DFT results

Compound  Symmetry  Method  Density of states within about 0.2 eV of the Fermi level [states/eV per atom]
Ir2NiAgAl4  Cmmm  DFT-r2SCAN  0.294